MoReS<sub>2</sub>Te<sub>2</sub> in No. 44, (110) facet, 5.0 Å film by PBEsol → average distance from each atom to its closest neighbor 2.450 angstrom, slab thickness between the outermost nuclei 3.724 angstrom, minimum atomic pair distance r<sub>min</sub> 2.298 angstrom